Computed values

crystal, system, functional, remark, reaction energy from total electronic energies [eV], Gibbs free energy change at 200 °C for gaseous reactants and products each at 1 bar [eV], Gibbs free energy change at 300 °C for gaseous reactants and products each at 1 bar [eV], Gibbs free energy change at 400 °C for gaseous reactants and products each at 1 bar [eV]
the reaction TiI4(g) + 2 SiHCl3(g) + 4 H2(g) → TiSi2(s) + 6 HCl(g) + 4 HI(g), -, optB88-vdW//rev-vdW-DF2, "this method missed its lab check, putting depositions too far uphill", 8.04, 5.90, 5.49, 5.07
reaction Ir(hfac)(CO)2(g) + chd(g) → Ir(s) + 7/6 C6H6(g) + 2 CF3CHO(g) + 2 CO(g), "chd: 1,3-cyclohexadiene, hfac: hexafluoroacetylacetonate", r²SCAN+rVV10//rev-vdW-DF2, "this method missed its lab check, putting depositions too far uphill", 2.05, -0.68, -1.19, -1.70
reaction 1/2 [NiCl2]2(g) + 1/3 B2H6(g) → Ni(s) + 2/3 BCl3(g) + H2(g), -, RPBE//rev-vdW-DF2, "this method missed its lab check, putting depositions too far uphill", -1.41, -1.79, -1.85, -1.90
the reaction Rh(EtCp)(CO)2(g) + 0.4565 (CH3)3CNH2(g) → Rh(s) + 1.196 cyclo[C(CHCH3)CHCHCHCH](g) + 2 HCHO(g) + 0.4565 HCN(g), -, rev-vdW-DF2, "this method missed its lab check, putting depositions too far uphill", 3.61, 1.72, 1.38, 1.05